Simulation summary

At the HSE06 level, KNa2RbAg2Bi2 (Pm) (remark: doubtful: it includes the strain energy of another functional's geometry) shows a formation energy referenced to the Pm phases of K3RbAg2Bi2 and Na3RbAg2Bi2 of 12.20 meV per atom.